Within PBEsol, Ta4FePt (No. 124) is found to have a DOS near EF (about ±0.4 eV) of 0.930 states/eV per atom. A neutral zirconium vacancy defect in ZrTiSi (No. 157) (27-site supercell) was studied in LDA, where its DOS near EF (about ±0.4 eV) equals 0.877 states/eV per atom. Zr2RuPtGe2 (No. 26) was studied in PBEsol, where its DOS near EF (about ±0.4 eV) equals 0.593 states/eV per atom and its mixing enthalpy with respect to Pnma ZrRuGe and Pnma ZrPtGe equals 1.459 meV per atom. A neutral nickel antisite on the gold site in NiAu2Zn (No. 123) (32-site supercell) was studied in PBEsol, where its DOS near EF (about ±0.4 eV) equals 0.526 states/eV per atom. Within v2-sregTM, Ru3Pt5Al8 (No. 221) (remark: doubtful) is found to have a DOS near EF (about ±0.4 eV) of 0.427 states/eV per atom. Within HSE06, Sc5CN4 (No. 87) is found to have a DOS near EF (about ±0.4 eV) of 0.219 states/eV per atom. Vanadium substituting for zirconium (next to 4 Hf, 4 Zn and 4 Zr) in HfZr4Zn3 (No. 123) (1 in every 16 substituted) was studied in PBEsol, where its DOS near EF (about ±0.4 eV) equals 0.846 states/eV per atom and its spin polarization P close to the Fermi level equals 0.37 %. Within HSE06, Cd substituting for Zn in Zn2Al7 (P-31m) (1 in 6) (remark: doubtful) is found to have a DOS near EF (about ±0.4 eV) of 0.294 states/eV per atom. The neutral hydrogen interstitial in HgFeC4N4S4 (No. 82) (28-site supercell) was studied in OFR2, where its DOS near EF (about ±0.4 eV) equals 0.175 states/eV per atom, its spin polarization P close to the Fermi level equals -84.29 %, its total spin magnetic moment of the cell equals 8.998 μ_B and its maximum atom-resolved spin moment equals 3.583 μ_B. MgPd2Ga (No. 123) was studied in HSE06 (remark: doubtful), where its DOS near EF (about ±0.4 eV) equals 0.287 states/eV per atom. Within r2SCAN, Sr2Ni9Ga (No. 65) is found to have a DOS near EF (about ±0.4 eV) of 0.976 states/eV per atom, a spin polarization P close to the Fermi level of -51.77 % and a maximum atom-resolved spin moment of 0.615 μ_B. Within r2SCAN+D3(BJ)-ATM, Zr3AlC2 MAX phase is found to have a DOS near EF (about ±0.4 eV) of 0.265 states/eV per atom.